Computed values

r²SCAN run on hexagonal SiC [P63mc, hexagonal], substitutional As on the Si site at a pure-edge threading dislocation (b = a), polytype 4H, 1/3⟨11-20⟩(1-100) slip system, ξ = [0001], minimum-energy core among those found, linear defect density of 1 per 10.1 Å (remark: not checked against measurements) finished: charge transition level ε(+1/0) at the dislocation core, relative to the bulk VBM = 0.82 eV, charge transition level ε(0/-1) at the dislocation core, relative to the bulk VBM = 1.17 eV
HSE06 on r2SCAN geometries run on cubic Si [Fd-3m, cubic], Si-site Mn at a full 60° dislocation, Burgers vector 1/2⟨110⟩, line along ⟨110⟩, glide plane (111), core structure: glide set, with a 5/7 ring and its core atoms paired along the line, one defect per 15.4 Å of line (remark: not checked against measurements) finished: charge transition level ε(-1/-2) in the bulk, relative to the VBM = 1.00 eV
r²SCAN run on hexagonal GaN [P63mc, hexagonal], substitutional Fe on the Ga site at a pure-edge threading dislocation (b = a), Burgers vector 1/3⟨11-20⟩, line along [0001], glide plane (1-100), core structure: 8 ring, one defect per 10.4 Å of line (remark: not checked against measurements) finished: charge transition level ε(+1/0) at the dislocation core, relative to the bulk VBM = 0.87 eV, charge transition level ε(0/-1) at the dislocation core, relative to the bulk VBM = 1.57 eV, charge transition level ε(+1/0) in the bulk, relative to the VBM = 0.01 eV